Simulation summary

KAsF6 in R-3m, (11-20) surface, 7.5 Å film by WC -> VBM depth below vacuum 9.50 eV
Rb2Sb2SSe3 in No. 1, point defect Cl_Se (site 2 of 3), 1 out of 12 by HSE06 -> substitution energy E_sub -0.44 eV
CeCrS3 in Pnma by PET-OMat-S (machine-learned potential) -> atomic volume 19.1 Å³ per atom
PdV2S2Se4 in No. 12 by r2SCAN+rVV10 -> mean interlayer d-spacing 5.948 Å
InGa6PN3Sb3 in Cm by r2SCAN -> density of states within about 0.4 eV of the Fermi energy 0.228 states/eV per atom
MoGeO4(110) in No. 109, film thickness 6.8 Å by HSE06 (remark: doubtful: this k-mesh is coarse for a metal) -> electron affinity χ 4.56 eV
In8P7Sb in No. 160, point defect Cu_i×, simulation box of 48 atoms by r2SCAN -> largest atomic shift in the host crystal 0.106 Å
NaTeAsO5 in P-1 by r2SCAN -> energy at which optical absorption first reaches 10 per micrometre 4.128 eV, reflectance at 589 nm 10.92 %, refractive index at 589 nm 1.987, optical constant k at λ = 589 nm 0.000, refractive index at 193 nm 1.895, optical constant k at λ = 193 nm 1.086